Simulation summary

Formula	Symmetry	System	Theory	Remark	Result	measured
Ti<sub>2</sub>HgBr<sub>4</sub>	C2/m, monoclinic	-	PBEsol+DMFT	-	largest persistent d-electron local moment in the paramagnet 0.230 μB; largest instantaneous d-shell magnetic moment 1.605 μB	-
YAuGa<sub>6</sub>	P4/mmm, tetragonal	Li<sub>Au</sub>, sublattice concentration 1/4	DFT (r2SCAN)	-	average DOS within approximately ±0.4 eV of the Fermi level 0.237 states/eV per atom	-
cesium magnesium bromide (CsMgBr₃)	P6₃/mmc	-	evGW0@r²SCAN	-	calculated band gap 6.80 eV	-
Te<sub>6</sub>As<sub>7</sub>P	Pm, monoclinic	-	rev-vdW-DF2	-	mean As–neighbor distance (3 nearest neighbors) 2.744 Å; mean P–neighbor distance (3 nearest neighbors) 2.538 Å	-
zinc blende BeS	-	Sb<sub>S</sub>, sublattice concentration 1/27	DFT (r2SCAN)	-	calculated maximum bandgap in the neighbourhood of the Fermi energy 2.079 eV; calculated E<sub>LUMO</sub> − E<sub>HOMO</sub> 0.000 eV	undoped BeS (F-43m): band gap 5.5 eV
Fr<sub>2</sub>CuF<sub>6</sub>	Fm-3m, cubic	-	DFT-PBEsol	doubtful: the cells may differ in a second way, such as a distortion that only some of them made, so their differences needn't come from the stated change	average DOS within approximately ±0.4 eV of the Fermi level 0.341 states/eV per atom	-
A15 V<sub>3</sub>Au	-	Sb<sub>Au</sub>, 12.5% Sb doping	DFT (r2SCAN)	-	length of lattice vector a 4.848 Å; ⟨d⟩ from the doped site to its 12 NNs 2.714 Å; volume change per atom 0.519 %	-
ordered Sr<sub>0.5</sub>Ca<sub>0.5</sub>Ga	Amm2, orthorhombic	(0 1 0) facet, 8.5 Å thick film	DFT (r2SCAN)	-	average DOS within approximately ±0.2 eV of the Fermi level 0.572 states/eV per atom	-
TaCrB4	P6/mmm	(11-20) surface, 7.6 Å film	SevenNet-0 (machine-learned potential)	-	specific surface energy 1.96 J m-2	-
IrCo<sub>4</sub>Ni<sub>3</sub>	P3m1, trigonal	(11-20) facet, 5.1 Å thick film	DFT (r2SCAN)	-	average DOS within approximately ±0.2 eV of the Fermi level 0.904 states/eV per atom; spin polarization near E<sub>F</sub> -66.23 %; largest atomic spin magnetic moment 2.124 μB	-
Pb<sub>5</sub>CdS<sub>6</sub>	P-3m1, trigonal	-	hybrid DFT (HSE06)	-	calculated smallest direct gap 1.024 eV; directionally averaged hole effective mass (harmonic mean) 0.218 mₑ	-
ScZrP2	R-3m	-	hybrid DFT (HSE06)	-	average DOS within approximately ±0.2 eV of the Fermi level 0.330 states/eV per atom; average v<sub>F</sub> 7.319 10⁵ m/s	-
Ba<sub>5</sub>Ga<sub>5</sub>Sn	P-6m2, hexagonal	-	hybrid DFT (HSE06)	-	average DOS within approximately ±0.4 eV of the Fermi level 0.319 states/eV per atom	-
Hf5Ga2Sb	Fmmm	neutral Sb-on-Ga antisite, 32-atom cell, from the pure elements	N12	doubtful: it includes the strain energy of another functional's geometry	E<sub>form</sub> -0.56 eV	-
ZrAl<sub>2</sub>Si	I4/mmm, tetragonal	(1 0 0) facet, 7.7 Å thick film	r²SCAN+rVV10	doubtful: it includes the strain energy of another functional's geometry	specific surface energy 1.87 J m-2	-
Rb₃MnH₅	#140	-	AM05	not the ground state	largest atomic spin magnetic moment 4.124 μB	-
TiNbCN	C2/m, monoclinic	Mn<sub>Ti</sub> (next to 5 C and 1 N), sublattice concentration 1/12	hybrid DFT (HSE06)	-	average DOS within approximately ±0.4 eV of the Fermi level 0.279 states/eV per atom; spin polarization near E<sub>F</sub> 0.83 %; total magnetization of the cell 4.384 μB; largest atomic spin magnetic moment 3.797 μB	-
half-Heusler ZrRuSb	-	-	hybrid DFT (HSE06)	-	average DOS within approximately ±0.4 eV of the Fermi level 0.958 states/eV per atom	-
ZrSnSe<sub>4</sub>	P2/c, monoclinic	two-dimensional (2D) nanosheet, 1 layer thick	HSEsol	-	calculated band gap 1.14 eV	-
ordered Mg<sub>0.5</sub>Cd<sub>0.5</sub>Te	R3m, rhombohedral	Ga<sub>Mg</sub> (site 1 of 2), sublattice concentration 1/8	DFT (LDA)	doubtful	calculated maximum bandgap in the neighbourhood of the Fermi energy 0.420 eV	-
MoPt6Ni5	Immm	(001) surface, 5.7 Å film	PBEsol+DMFT	-	largest persistent d-electron local moment in the paramagnet 0.480 μB; largest instantaneous d-shell magnetic moment 1.776 μB; quasiparticle mass renormalization 1.749	-
Hf<sub>2</sub>NiGeSi	C2/m, monoclinic	(0 1 0) facet, 7.7 Å thick film	r²SCAN+rVV10	-	calculated band gap 0.00 eV	-
Ba<sub>2</sub>RhPdGa	P4/nmm, tetragonal	-	optB88-vdW	-	average DOS within approximately ±0.4 eV of the Fermi level 0.453 states/eV per atom	-
B2 CoFe	Pm-3m, cubic	Nb<sub>Co</sub>, sublattice concentration 1/16	DFT (r2SCAN)	-	length of lattice vector a 2.859 Å; ⟨d⟩ from the doped site to its 8 NNs 2.544 Å; volume change per atom 2.213 %	-